OH-terminated amorphous SiO₂ (4.1 OH nm⁻²), surface O atom (bonded to Si, and to Sn of the adsorbate; 0.2 Å below the adsorbate-free surface's top heavy atom; one of 2 alike) beside the adsorbed product of the step O-H* + O-Sn(NMe2)3* → (O)2Sn(NMe2)2* + HNMe2 (earlier: Sn(NMe2)4 binds at O-H and loses NMe2 as HNMe2), coverage 0.69 per nm² / HSE06 ΔSCF on r2SCAN+rVV10 geometries (remark: its lab check passed, but had no case like this; one small patch, and a learned potential made the glass; the surface is metastable, as it has a lower form; the product may have lower forms) / core-level O 1s binding energy (from the vacuum level of the adsorbate-free surface, calibrated to one measured line) 537.44 eV / core-level O 1s binding-energy shift (relative to the substrate's own line) -0.73 eV